At the PBEsol level, MoSiC2 in P3m1 ((0001) plane strained biaxially by -1.5%) shows a density of states within about 0.2 eV of the Fermi level of 0.413 states/eV per atom.
According to PBEsol, ScTaFeCo in P4mm has a density of states within about 0.2 eV of the Fermi level of 0.668 states/eV per atom, a mean Fermi velocity of 2.753 10⁵ m/s, a spin polarisation near the Fermi level of 45.51 % and a largest spin moment on one atom of 0.711 μB.
According to RPBE, Zr6NiTe2 in P-62m (+3.6% biaxial strain in the (0001) plane) has a density of states within about 0.2 eV of the Fermi level of 0.772 states/eV per atom, an energy relative to the unstrained cell of 30.80 meV/atom and a mean in-plane stress, positive in tension of 5.866 GPa.
At the SCAN level, PtCu2 in P-3m1 ((0001) plane strained biaxially by +0.5%) shows a density of states within about 0.2 eV of the Fermi level of 0.354 states/eV per atom and a mean Fermi velocity of 8.456 10⁵ m/s.
At the PBEsol level, HfNbP2 in P-6m2 (+0.75% [1-100] uniaxial strain) shows a density of states within about 0.2 eV of the Fermi level of 0.428 states/eV per atom, an energy relative to the unstrained cell of 0.502 meV/atom and a uniaxial stress, positive in tension of 1.311 GPa.
At the PBE level, CoNiGeSi in Pmc21 (shear strain of +5.4% between the [001] and [100] directions) shows a density of states within about 0.2 eV of the Fermi level of 0.345 states/eV per atom, an energy relative to the unstrained cell of 14.89 meV/atom and a shear stress of 6.836 GPa.
According to LDA, Mn3Fe3Pb2 in P-6m2 has a density of states within about 0.2 eV of the Fermi level of 0.806 states/eV per atom, a spin polarisation near the Fermi level of 43.19 % and a largest spin moment on one atom of 1.821 μB.
According to PBEsol, CoCuAl2 in Cmme ((001) plane strained biaxially by -1.5%) has a density of states within about 0.2 eV of the Fermi level of 0.103 states/eV per atom, an energy relative to the unstrained cell of 6.758 meV/atom and a mean in-plane stress, positive in tension of -6.250 GPa.
At the PBEsol level, Pt2PdNiSi4 in Pm shows a density of states within about 0.2 eV of the Fermi level of 0.278 states/eV per atom.
According to PBEsol, a sheet of AuC12 has a density of states within about 0.2 eV of the Fermi level of 0.099 states/eV per atom.
According to rSCAN, Pt4TiSi3 in Pm has a density of states within about 0.2 eV of the Fermi level of 0.319 states/eV per atom.
At the PBE level, Ni4SiGe3 in Pm ((100) plane strained biaxially by +1%) shows a density of states within about 0.2 eV of the Fermi level of 0.284 states/eV per atom and a mean in-plane stress, positive in tension of 1.831 GPa.